Task: estimate the r2SCAN result for lithium metatantalate (Fd-3m).
Answer: electron effective mass m* 0.70 m0

Q: What does LDA give for HfPtS4 (P1)?
A: The electron effective mass m* is 0.74 m0.

Task: estimate the r2SCAN result for LaLuAl2O6 (P4/mmm).
Answer: electron effective mass m* 0.51 m0

Q: What does MVS give for silicon(IV) selenide (P6322)?
A: The electron effective mass m* is 0.31 m0.

Q: What does mBJ give for Cd2ZnSSe2 (Cmc21) (+2.4% uniaxial strain along [100], other dimensions held)?
A: The electron effective mass m* is 0.20 m0.

Task: estimate the HSE06 result for KYbBr3 (Pm-3m).
Answer: electron effective mass m* 0.37 m0

Q: What does vdW-DF give for delafossite LaCuO2 (-1.5% biaxial strain in the (11-20) plane)?
A: The electron effective mass m* is 0.89 m0.

Task: estimate the TASK result for GaS (R-3m) (+2.4% uniaxial strain along [11-20], other dimensions held) (remark: doubtful).
Answer: electron effective mass m* 0.46 m0

Task: estimate the rVV10 result for C10H10Fe (P21/c) (at 2 GPa).
Answer: electron effective mass m* 3.35 m0

Task: estimate the PBEsol result for ordered PbSe0.75Te0.25 (R3m).
Answer: electron effective mass m* 0.34 m0

Task: estimate the r2SCAN result for ordered Zn0.25Cd0.75S0.25Te0.75 (P3m1).
Answer: electron effective mass m* 0.12 m0

Experiment gives ZnS (hexagonal (C6v)) an electron mass of 0.28 m_e (single crystal).
Q: What does HSE06 give for 9R-zinc(II) sulfide?
A: The electron effective mass m* is 0.20 m0.

Task: estimate the r2SCAN result for Rb2PdH6 (Fm-3m) (+1% biaxial strain in the (001) plane) (remark: doubtful).
Answer: electron effective mass m* 0.70 m0

Task: estimate the AK13 result for ordered PbS0.4Se0.2Te0.4 (I4mm) (+1% biaxial strain in the (110) plane).
Answer: electron effective mass m* 0.47 m0

Task: estimate the TASK result for lithium hexafluoroplumbate(IV) (R3).
Answer: electron effective mass m* 1.79 m0

Task: estimate the vdW-DF3-opt1 result for Li3AuI4 (Amm2).
Answer: electron effective mass m* 0.23 m0